Simulation summary

With PBEsol, we obtain for TiSi2C3 (space group P6_3mc) a me* of 1.26 m_0. Calculations on CdPb2S2Se (space group P3m1) with N12 (remark: doubtful) yield a me* of 0.18 m_0.